Formula & System & Method & Remark & Result \\
\hline
underdense amorphous InGaZnO4 of density 5.24 g/cm³ & O atom (bonded to 2 Ga and 1 Zn at 1.82 to 1.98 Å), sample 3, generated by quenching, no defect introduced & HSE06 on r2SCAN geometries & such values missed their lab check; a learned potential made the glass & quadrupole coupling C_Q of ¹⁷O 4.90 MHz \\
amorphous Ga-Zn oxide (Ga:Zn = 5:1) & O atom (bonded to 2 Ga and 1 Zn; 2.88 Å from the defect) at interstitial H (charge -1; as H on metal; nearest metals Ga at 1.5 Å, Ga at 2.0 Å, Ga at 3.2 Å, Zn at 3.3 Å and Ga at 3.6 Å) & r²SCAN & such values missed their lab check; a learned potential made the glass; usually not the lowest form at this charge; includes a lasting rearrangement of the glass & quadrupole coupling C_Q of ¹⁷O 4.38 MHz; field-gradient asymmetry η 0.45 \\
amorphous 2:1:1 indium-gallium-zinc oxide & O atom (bonded to 1 In, 1 Ga and 1 Zn at 1.84 to 2.12 Å) (the lower in coupling of 2 such), sample 5, generated by quenching, no defect introduced & r²SCAN & such values missed their lab check; a learned potential made the glass & quadrupole coupling C_Q of ¹⁷O 4.86 MHz; field-gradient asymmetry η 0.22 \\
non-crystalline In-Zn oxide of metal composition In:Zn = 5:1 & O atom (bonded to 3 In at 2.08 to 2.17 Å), sample 1, generated by quenching, no defect introduced & r2SCAN with semicore states & such values missed their lab check; a learned potential made the glass & quadrupole coupling C_Q of ¹⁷O 3.61 MHz \\
amorphous 3:1:1 indium-gallium-zinc oxide & O atom (bonded to 1 In and 3 Zn; 2.91 Å from the defect) at an O vacancy holding one H (charge -1; as H on metal; the missing O was bonded to 3 In; nearest metals In at 1.8 Å, In at 2.0 Å, In at 2.5 Å, Zn at 2.6 Å and In at 3.6 Å) & r²SCAN & such values missed their lab check; a learned potential made the glass; metals trap two of the electrons, and in HSE06 such forms are almost never as stable as charge +1 & quadrupole coupling C_Q of ¹⁷O 3.66 MHz; field-gradient asymmetry η 0.55 \\
amorphous 1:2:1 indium-gallium-zinc oxide & O atom (bonded to 2 Ga and 1 Zn at 1.82 to 2.01 Å), sample 1, generated by quenching, no defect introduced & LAK on r2SCAN geometries & such values missed their lab check; a learned potential made the glass & quadrupole coupling C_Q of ¹⁷O 4.62 MHz \\
non-crystalline In-Zn oxide of metal composition In:Zn = 1:2 & O atom (bonded to 4 In; 3.40 Å from the defect) at interstitial H (charge +1; as a hydroxyl; nearest metals Zn at 2.5 Å, Zn at 2.5 Å, In at 2.7 Å, In at 2.9 Å and Zn at 3.1 Å) & LAK on r2SCAN geometries & such values missed their lab check; a learned potential made the glass; includes a lasting rearrangement of the glass; the sign means little, as η is near 1 & quadrupole coupling C_Q of ¹⁷O -1.76 MHz \\
non-crystalline In-Ga oxide of metal composition In:Ga = 1:2 & O atom (bonded to 3 Ga; 3.17 Å from the defect) at interstitial H (charge -1; as a hydroxyl; nearest metals In at 2.6 Å, In at 2.8 Å, Ga at 2.9 Å, Ga at 3.0 Å and Ga at 3.4 Å) & r²SCAN & such values missed their lab check; a learned potential made the glass; metals trap two of the electrons, and in HSE06 such forms are almost never as stable as charge +1 & quadrupole coupling C_Q of ¹⁷O 2.99 MHz; field-gradient asymmetry η 0.14 \\
amorphous 1:1:4 indium-gallium-zinc oxide & O atom (bonded to 1 In and 3 Zn; 3.37 Å from the defect) at an O vacancy (charge +2; the missing O was bonded to 1 In and 3 Zn; nearest metals In at 1.6 Å, Zn at 2.5 Å, Zn at 2.5 Å, Zn at 2.7 Å and Ga at 3.0 Å) & HSE06 on r2SCAN geometries & such values missed their lab check; a learned potential made the glass & quadrupole coupling C_Q of ¹⁷O 3.62 MHz \\
amorphous 3:2:1 indium-gallium-zinc oxide & O atom (bonded to 3 In; 1.79 Å from the defect) at interstitial H (charge +1; as a hydroxyl; nearest metals In at 2.5 Å, In at 2.7 Å, In at 2.7 Å, In at 2.9 Å and Ga at 2.9 Å) & LAK on r2SCAN geometries & such values missed their lab check; a learned potential made the glass & quadrupole coupling C_Q of ¹⁷O 4.50 MHz \\
amorphous In-Ga-Zn oxide (In:Ga:Zn = 1:3:6) & O atom (neighbours Zn at 1.88 Å (which has 3 O), Ga at 1.97 Å (4 O), Zn at 2.04 Å (4 O), Zn at 2.07 Å (4 O); 2.38 Å from the defect) at an O vacancy (charge +2; the missing O was bonded to 1 Ga and 3 Zn; nearest metals Ga at 2.1 Å, Zn at 2.4 Å, Zn at 2.4 Å, Zn at 2.6 Å and Zn at 2.9 Å) & r²SCAN & such values missed their lab check; a learned potential made the glass; includes a lasting rearrangement of the glass & quadrupole coupling C_Q of ¹⁷O 1.52 MHz; field-gradient asymmetry η 0.27 \\
amorphous In2O3 & O atom (bonded to 3 In; to 4 In without the defect; 3.10 Å from the defect) at an O vacancy (charge 0; the missing O was bonded to 4 In; nearest metals In at 1.8 Å, In at 2.2 Å, In at 2.9 Å, In at 3.0 Å and In at 3.1 Å) & HSE06 on r2SCAN geometries & such values missed their lab check; a learned potential made the glass; it may ionize in a larger cell; includes a lasting rearrangement of the glass & quadrupole coupling C_Q of ¹⁷O 5.18 MHz \\